First-principles data

compound & symmetry & case & method & remark & result \\
\hline
Mg6ZrS8 & Fm-3m & - & DFT (r2SCAN) & doubtful & electron effective mass m* 0.90 m₀ \\
VWP$_2$ & Imm2, orthorhombic & - & DFT (r2SCAN) & - & electron-phonon resistivity at 300 K 22.0 micro-ohm cm \\
InGa$_2$AlP$_4$ & P-42m, tetragonal & - & PET-OMAD-S+D3(BJ) (machine-learned potential) & - & volume per atom 20.9 Å^3/atom \\
Sr3CaTa2O9 & P-3m1 & - & HSE06+BSE & - & lowest direct exciton binding energy 0.658 eV; refractive index at 589 nm including excitonic effects 2.133 \\
LuMoN$_3$ & Ama2, orthorhombic & - & DFT (PBEsol) & - & bulk modulus B 139 GPa \\
AgAu$_5$S$_2$F$_4$ & C2/m, monoclinic & - & DFT (PBEsol) & - & DOS within ~0.4 eV of E$_F$ 0.179 states/eV per atom; highest Γ-point phonon frequency of the simulation cell 349.8 cm⁻¹ \\
CaPtAl$_3$ & I4mm, tetragonal & - & PET-OMAD-S (machine-learned potential) & - & G$_{VRH}$ 30.47 GPa; Young's modulus E in the Hill approximation 80.83 GPa; elastic constant C$_{11}$ 99.82 GPa; elastic constant C$_{12}$ 50.57 GPa; elastic constant C$_{13}$ 73.43 GPa; elastic constant C$_{33}$ 124.7 GPa \\
CsIO$_3$ & R3m, rhombohedral & at the lattice parameters of RbIO$_3$ & PET-OMAD-S (machine-learned potential) & - & frequency of the lowest Γ-point optical mode (negative values denote imaginary frequencies) 98.83 cm⁻¹ \\